RPBE on r²SCAN geometries run on Ti5Si3 [P63/mcm], Al on Si's site (remark: not checked against measurements) finished: defect formation energy of dissolved Al, chemical potentials fixed by bulk Al and bulk Si = 1.29 eV
optB86b-vdW on r²SCAN geometries run on titanium trialuminide (TiAl3) [I4/mmm], Ga substituting for Al (Ga(Al)), lowest-energy inequivalent site, rich limits bounded by the elemental phases or spontaneous vacancy formation, competing compounds not considered (remark: not checked against measurements) finished: solution energy of Ga under Ti-rich conditions, relative to bulk Ga = -0.58 eV, solution energy of Ga under Al-rich conditions, relative to bulk Ga = -0.05 eV
r²SCAN on r²SCAN+rVV10 geometries run on amorphous hydrogenated carbon (a-C:H) containing 36 at.% hydrogen (C96H54 model), one H2O molecule, min.-energy site, 1 cell, d(center–nearest atom) = 2.38 Å in pristine glass, min. contact d(H···H) = 2.19 Å (remark: not checked against measurements; the glass is a bond-switching model; for the intact gas, which may also react with the glass) finished: E_sol (vs. free gas, < 0 if bound) = -0.35 eV
RPBE on r²SCAN geometries run on RuTi intermetallic [Pm-3m], Mo substituting for Ti (Mo(Ti)) (remark: not checked against measurements) finished: defect formation energy of dissolved Mo, chemical potentials fixed by bulk Mo and bulk Ti = 1.91 eV